Computed values

With rev-vdW-DF2//PBE0-D3(BJ), we obtain for the gas-phase reaction Al(C2H5)2(EtCp) → Al(cyclo[C(CH2CH2)CHCHCHCH])(C2H5) + C2H6 (remark: not checked against measurements) a ΔrH(298 K) of 46.5 kJ mol⁻¹. Calculations on the reaction La(CH3)* + 2 Cl* → La vacancy + LaCl2(CH3)(g) at a top La atom (originally bonded to 8 Cl) on LaCl3 (10-10) (1.96 nm² surface cell) with HSE06-D3(BJ)//r2SCAN+rVV10 (remark: not checked against measurements) yield a desorption energy of the etching product of 4.86 eV. With ωB97M-V/SMD//B3LYP-D4, we obtain for the aqueous cleavage of the Ge-H bond of Ge(SiH3)3-H (a cluster model of SiGe) by HF (3 further explicit waters, etchant at 1 mol/L, direct path with no adduct) (remark: this method missed its lab check) an electronic energy ΔE of the prereaction complex referenced to the free reactants of -18.7 kJ mol⁻¹, an electronic energy of the transition state relative to the separated reactants (Ge-F forms, Ge-H breaks and H transfer) of 112.7 kJ/mol and a relative electronic energy of the product complex (separated reactants set to zero) of -2.0 kJ mol⁻¹. Calculations on the band of the O-H stretch of hydrogen-bonded OH bonded to two Al (one mode per cell) at the reacting site after the step O-H* + SiMe2(NMe2)2 → O-SiMe2(NMe2)* + HNMe2 on hydroxylated α-Al2O3(0001) surface with 15.3 bridging OH groups per nm² (cell area 1.4 nm²) with GGA-PBEsol (remark: not checked against measurements; the product may have lower forms; rough, from few k-points) yield an IR band intensity per simulation cell (sum over both field directions parallel to the surface) of 390 km/mol.